Calculated properties

rhombohedral Ti3Nb3Co7 (space group No. 160), neutral vacancy on the Co sublattice (site 3 of 3), 52-atom cell / PBEsol / density of states within about 0.4 eV of the Fermi level 1.232 states/eV per atom / spin polarisation near the Fermi level -5.76 % / largest spin moment on one atom 0.790 μB
CaMgAl4 (space group F-43m) / r2SCAN+D3(BJ) / density of states within about 0.4 eV of the Fermi level 0.485 states/eV per atom